Simulation summary

Crystal & Space group & Case & Method & Remark & Result \\
\hline
Al₂PtLi & Fm3̄m, cubic & neutral Al on the Li site, 32-atom cell, from the pure elements & optB88-vdW & doubtful: it includes the strain energy of another functional's geometry & formation energy 2.10 eV \\
Pt₂SeSTe₂ & P3m1, trigonal & - & PBE+D3(BJ) & - & energy of mixing from PtSTe and PtSeTe in the P-3m1 structure 2.202 meV/atom \\